crystal & space group & system & method & remark & ΔE_c relative to Si (G₀W₀, lowest-energy surface) [eV] \\
\hline
SrCaPb & Pnma & (100) surface & band alignment in G0W0 (on r2SCAN's bands) & about 0.8 eV less on a face of like energy & 2.61 \\